Task: estimate the r²SCAN result for Hf on the Nb site (site 3 of 3) in TaNb5N6 (space group Pmm2) (x_Hf = 20%).
Answer: calculated energy gap between occupied and unoccupied states 0.000 eV